DFT results

1. Sm3Hg5In(10-10) surface in No. 193: r2SCAN (remark: on (10−10), next to Sm, at a higher saddle than the lowest, with the bond at 0.81 Å) H2 dissociation TS energy (r2SCAN) 0.09 eV
2. Sr2Ni9Ge in No. 65: r2SCAN (remark: the magnetic order is undecided) max. atomic moment 0.62 μ_B, μ_0M_s 0.20 T, magnitude of the spin polarization at the Fermi level 48 %, FM stabilisation energy against the most favourable competing order 2 meV per magnetic atom
3. Hf2V2C3 in No. 12: r2SCAN G 152 GPa, modulus of elasticity in tension 368 GPa
4. Mg8Sn7BAs16 in No. 82: HSEsol mean atomic volume 26 Å³/atom
5. MnFe4SiB2 in No. 140: r2SCAN mean atomic volume 10 Å³/atom
6. Mg2CdZn2Se5 in No. 44: HSE06 computed minimum direct band gap 2.43 eV, computed SOC-corrected band gap 2.35 eV
7. Ti35Re in No. 187: r2SCAN mean atomic volume 17 Å³/atom
8. Sc5GeTe4 in I4/m: r2SCAN E_form -1.3 eV atom⁻¹
9. calcite-type AlBO3 in R-3c: DD-RSH-CAM computed lowest direct band-to-band transition energy minus band gap in DD-RSH-CAM 0.11 eV
10. ordered Ag2Te0.5S2.5 in No. 87: r2SCAN crystallographic density Dx 6.14 g cm⁻³, energy relative to competing phases 55 meV/atom, atomization energy per atom 2.88 eV atom⁻¹, electronic density of states at the Fermi level N(EF) 0.42 per eV per atom
11. MgZn3O4 in Cm, gap: HSE06, wavelength: 589, thickness: 500: r2SCAN computed Kane energy parameter of the lowest vertical band-to-band transition 3.23 eV
12. V32C15F in No. 5, spin-restricted: r2SCAN mean atomic volume 11 Å³/atom